Calculated properties

* (101)-oriented α-cristobalite SiO2 with a single-silanol surface concentration of 4.9 × 10¹⁴ cm⁻², O atom (in ClH3MoO3; bonded to H and Mo; donating an H bond to O) of the adsorbed product of the step O-MoCl2(OH)2* + H2O → O-MoCl(OH)3* + HCl (earlier: MoCl5 binds at O-H and loses Cl as HCl, then H2O replaces the grafted group's Cl with OH, releasing HCl (twice)), coverage 0.61 per nm²: PBEsol ΔSCF on r²SCAN+rVV10 geometries (remark: not checked against measurements; the product may have lower forms) ΔBE(O 1s) vs. gas-phase H2O (reference O bonded to 2 H) -2.56 eV
* bixbyite Sc2O3, N_O, charge -1, atom: O with 4 Sc at 2.06 to 2.17 Å, 2.8 Å from the defect: HSE06 ΔSCF on r²SCAN geometries (remark: such values missed their lab check) O 1s core-level shift relative to the perfect crystal -0.37 eV
* amorphous InGaZnO4, O atom (neighbours Ga at 1.86 Å (which has 5 O), Ga at 1.88 Å (4 O), In at 2.31 Å (4 O), In at 2.42 Å (6 O); 3.77 Å from the defect) at an O vacancy (charge 0; the missing O was bonded to 3 In and 1 Zn; nearest metals In at 1.7 Å, Zn at 1.7 Å, In at 2.3 Å, In at 2.6 Å and Ga at 3.6 Å): LAK ΔSCF on r²SCAN geometries (remark: not checked against measurements; a learned potential made the glass) O 1s XPS binding energy shift vs. the mean over O atoms in the defect-free film 0.27 eV
* SiO2 on Si0.75Ge0.25(110) biaxially strained to the Si lattice constant, O atom (bonded to 2 Si at 1.64 Å with an angle of 149°; 2.5 Å from the defect's centre; 2.9 Å into the amorphous SiO2 from the interface) at an O vacancy (charge 0; 0.9 Å into the amorphous SiO2 from the interface) in a stack: PBEsol ΔSCF on HSE06 geometries (remark: atoms' shifts narrowly missed their lab check; one small model of the interface) ΔEB(O 1s) referenced to the average line position inside the a-SiO2 layer without the defect -0.45 eV, initial-state O 1s CLS vs. the mean line of the defect-free a-SiO2 interior 0.14 eV, O 1s CLS, screening part (ref. mean line inside defect-free a-SiO2) -0.59 eV
* (001)Si/Si4O5N2 structure, O atom (bonded to 2 Si at 1.59 to 1.76 Å with an angle of 162°; 2.2 Å from the defect's centre; 2.5 Å into the amorphous Si4O5N2 from the interface) at interstitial H (charge -1; 4.2 Å into the amorphous Si4O5N2 from the interface) in a stack: PBEsol ΔSCF on HSE06 geometries (remark: atoms' shifts narrowly missed their lab check; one small model of the interface) ΔEB(O 1s) referenced to the average line position inside the a-Si4O5N2 layer without the defect -1.67 eV, initial-state O 1s CLS vs. the mean line of the defect-free a-Si4O5N2 interior -1.24 eV, O 1s CLS, screening part (ref. mean line inside defect-free a-Si4O5N2) -0.43 eV
* a-SiO2/a-InGaZnO4 stack, O atom (bonded to 1 Si at 1.64 Å and 2 In at 2.15 to 2.23 Å; 3.2 Å from the defect's centre; 0.1 Å into the amorphous InGaZnO4 from the interface) at an O vacancy with added N (charge +3; spin moment 2 μB; 0.2 Å into the amorphous InGaZnO4 from the interface) in a stack: PBEsol ΔSCF on HSE06 geometries (remark: atoms' shifts narrowly missed their lab check; one small model of the interface; the mean of any spin-split line; includes a wider rearrangement of the stack; atoms move off their sites) ΔEB(O 1s) relative to the same atom in the defect-free system 1.37 eV
* amorphous oxide of In and Ga in the atomic ratio 1:2, O atom (neighbours Ga at 1.80 Å (which has 4 O), Ga at 1.97 Å (5 O), In at 2.16 Å (6 O), In at 2.30 Å (5 O); 2.64 Å from the defect) at interstitial H (charge -1; as H on metal; nearest metals In at 1.9 Å, In at 1.9 Å, Ga at 2.7 Å, Ga at 2.8 Å and Ga at 3.3 Å): r²SCAN ΔSCF (remark: not checked against measurements; a learned potential made the glass; usually not the lowest form at this charge; without the cell's charged background, about 0.2 eV higher per unit of positive charge) O 1s XPS binding energy shift vs. the mean over O atoms in the defect-free film 0.50 eV
* beta-Ga2O3, Te_O, charge 0, on the O site with 3 Ga at 1.84 to 1.94 Å, atom: O with 4 Ga at 1.87 to 2.13 Å, 4.3 Å from the defect: PBEsol ΔSCF on r²SCAN geometries (remark: such values missed their lab check) O 1s BE shift referenced to the same crystallographic site in the pristine host 0.22 eV, O 1s BE shift referenced to the mean over O sites in the pristine host 0.33 eV
* monoclinic HfO2 (P21/c, monoclinic), Al_Hf-Al_Hf, charge -2, atom: O with 1 Al at 1.92 Å and 2 Hf at 2.11 to 2.15 Å, 1.9 Å from the defect: PBEsol ΔSCF on r²SCAN geometries (remark: such values missed their lab check) O 1s BE shift referenced to the same crystallographic site in the pristine host -0.98 eV, O 1s BE shift referenced to the mean over O sites in the pristine host -0.74 eV
* amorphous In2O3, O atom (of a hydroxyl; neighbours In at 2.12 Å (which has 6 O), In at 2.31 Å (6 O); H at 0.988 Å; 0.99 Å from the defect) at interstitial H (charge -1; as a hydroxyl; nearest metals In at 2.6 Å, In at 2.6 Å, In at 2.8 Å, In at 2.9 Å and In at 3.0 Å): LAK ΔSCF on r²SCAN geometries (remark: a learned potential made the glass; it may ionize in a larger cell; metals trap two of the electrons, and in HSE06 such forms are almost never as stable as charge +1; includes a lasting rearrangement of the glass; without the cell's charged background, about 0.2 eV higher per unit of positive charge) O 1s XPS binding energy shift vs. the mean over O atoms in the defect-free film 1.07 eV
* amorphous In-Ga-Zn oxide (In:Ga:Zn = 10:1:1), O atom (neighbours Zn at 2.00 Å (which has 4 O), Zn at 2.08 Å (5 O), In at 2.11 Å (4 O), In at 2.15 Å (4 O); 2.41 Å from the defect) at an O vacancy holding one H (charge +1; as H on metal; the missing O was bonded to 4 In; nearest metals In at 2.2 Å, In at 2.2 Å, In at 2.5 Å, In at 3.1 Å and Zn at 3.4 Å): r²SCAN ΔSCF (remark: not checked against measurements; a learned potential made the glass; without the cell's charged background, about 0.2 eV higher per unit of positive charge) O 1s XPS binding energy shift vs. the mean over O atoms in the defect-free film 0.61 eV
* a-Al2O3/a-InGaZnO4 stack, O atom (bonded to 3 Al at 1.77 to 1.80 Å; 2.7 Å from the defect's centre; 1.5 Å into the amorphous Al2O3 from the interface) at an O vacancy with added N (charge +1; 0.1 Å into the amorphous InGaZnO4 from the interface) in a stack: r²SCAN ΔSCF on HSE06 geometries (remark: atoms' shifts narrowly missed their lab check; one small model of the interface; includes a wider rearrangement of the stack) ΔEB(O 1s) relative to the same atom in the defect-free system 0.52 eV
* clean cubic TaN(100) in a distorted geometry, O atom (bonded to C, and to Ta of the surface; O-C 1.20 Å, O-surface Ta 2.27 Å; one of 2 alike) of intact adsorbed Mo(CO)6, coverage 0.65 per nm²: RPBE ΔSCF on r²SCAN+rVV10 geometries (remark: not checked against measurements; the thin slab distorts; the surface is metastable, as it has a lower form; the slab is probably too thin, so it may be 0.4 eV off) core-level shift (CLS) of O 1s, after addition of the surface's pre-adsorption work function, with respect to O bound to C in the free hexacarbonylmolybdenum(0) molecule -3.66 eV
* bare C54-TiSi2(001), O atom (in CO; bonded to C, and to Ti of the surface) of reacted CoCp(CO)2 (split into C5H5Co (on Si and Ti), CO (on Ti) and CO (on Si and Ti)), coverage 0.64 per nm²: PBEsol ΔSCF on r²SCAN+rVV10 geometries (remark: not checked against measurements; the thin slab distorts; the surface is metastable, as it has a lower form; other products may be lower) core-level O 1s binding-energy shift (relative to O bonded to C in gaseous CoCp(CO)2, after adding the adsorbate-free surface's work function) -4.48 eV
* SiO2/Si(001) stack (structure 2), O atom (bonded to 2 Si at 1.62 to 1.64 Å with an angle of 142°; 3.5 Å from the defect's centre; 1.4 Å into the amorphous SiO2 from the interface) at a Si dangling bond (backed by three Si, a model of the Pb1 centre) (charge +1; 1.4 Å into the Si from the interface) in a stack: HSE06 ΔSCF (remark: atoms' shifts narrowly missed their lab check; one small model of the interface) ΔEB(O 1s) referenced to the average line position inside the a-SiO2 layer without the defect 0.19 eV
* a-ZrO2/a-Al2O3 stack, O atom (bonded to 2 Al at 1.81 to 1.88 Å and 1 Zr at 2.22 Å; 4.4 Å from the defect's centre; 1.5 Å into the amorphous Al2O3 from the interface) at an O vacancy (charge +2; 0.6 Å into the amorphous ZrO2 from the interface) in a stack: PBEsol ΔSCF on HSE06 geometries (remark: atoms' shifts narrowly missed their lab check; one small model of the interface; includes a wider rearrangement of the stack; includes this model's interface dipole) ΔEB(O 1s) referenced to the average line position inside the a-ZrO2 layer without the defect 1.58 eV, initial-state O 1s CLS vs. the mean line of the defect-free a-ZrO2 interior 0.88 eV, O 1s CLS, screening part (ref. mean line inside defect-free a-ZrO2) 0.70 eV